First-principles data

diamond cubic Si, Pt interstitial (Pt_i), charge +1, spin 1/2, about C2h symmetry, nucleus: Si with 4 Si at 2.34 to 2.36 Å, 2.34 Å from the atom with the most spin, mean of 2 alike / DD-PBE0 on HSE06 geometries (remark: probably depends on the cell's size; the isotropic part lacks core polarization) / ²⁹Si isotropic hyperfine coupling constant 3.07 MHz / anisotropic part b of the silicon-29 hyperfine interaction (where A∥ = a + 2b) -1.01 MHz